Computed values

Sc4CuAl (Cm)
functional: DFT-r2SCAN
net magnetic moment μ: 0.3 μ_B/atom

Na3BiHg2O6 (#12)
functional: r2SCAN shifted to the HSE06 gap
static refractive index n(0): 2.14
clamped-ion dielectric permittivity ε(∞): 4.57
refractive index n (λ = 589 nm): 2.28
optical anisotropy Δn in the long-wavelength limit: 0.131
birefringence Δn at 589 nm: 0.141
direct absorption onset at α = 1 μm⁻¹: 1.97 eV